According to PBEsol, RhCo (space group Imma, orthorhombic) (remark: doubtful: it includes the strain energy of another functional's geometry) has an energy relative to the R-3m order of 1.195 meV/atom. At the rSCAN level, PtPd (space group Imma, orthorhombic) (remark: doubtful: it includes the strain energy of another functional's geometry) shows an energy relative to the R-3m order of 4.995 meV/atom. At the LDA level, ordered AgCl₀.₅Br₀.₅ (space group Fd3̄m, cubic) (remark: doubtful: it includes the strain energy of another functional's geometry) shows an energy relative to the R-3m order of 0.052 meV/atom. According to MS2, MgAl (space group Imma, orthorhombic) (remark: doubtful) has an energy relative to the R-3m order of -4.188 meV/atom. At the revPBE level, HfZrC2 (space group P4/mmm) (remark: doubtful: it includes the strain energy of another functional's geometry) shows an energy relative to the R-3m order of 0.363 meV/atom. According to SCAN, AgIn (space group C2/m, monoclinic) (remark: doubtful: it includes the strain energy of another functional's geometry) has an energy relative to the R-3m order of -10.84 meV/atom. At the rSCAN level, PtAu (space group Fd3̄m, cubic) (remark: doubtful: it includes the strain energy of another functional's geometry) shows an energy relative to the R-3m order of 1.897 meV/atom. According to PBEsol, TlIn (space group Fd-3m) (remark: doubtful: it includes the strain energy of another functional's geometry) has an energy relative to the R-3m order of 0.176 meV/atom.